Simulation summary

Q: What does DD-PBE0 on HSE06 geometries give for B on Si's site next to S on C's site in 4H-SiC (space group P63mc) (4H polytype, charge 0, spin 1/2, on the hexagonal site of C and the hexagonal site of Si, about Cs symmetry, nucleus: Si with 4 C at 1.88 to 1.90 Å, 2.83 Å from the atom with the most spin) (remark: the cell is far too small for this state; sensitive to the k-mesh; the isotropic part lacks core polarization)?
A: The isotropic HFCC of ²⁹Si is 4.20 MHz and the silicon-29 dipolar hyperfine coupling constant (A∥ − A_iso)/2 is -1.97 MHz.

Task: estimate the r²SCAN on HSE06 geometries result for calcium at an interstitial site in diamond cubic Si (charge 0, spin 1, about C3v symmetry, nucleus: Si with 4 Si at 2.36 Å, 7.07 Å from the atom with the most spin, mean of 6 alike) (remark: probably depends on the cell's size; rough, as it's sensitive to the k-mesh; the isotropic part lacks core polarization).
Answer: isotropic HFCC of ²⁹Si -10.1 MHz and silicon-29 dipolar hyperfine coupling constant (A∥ − A_iso)/2 -0.10 MHz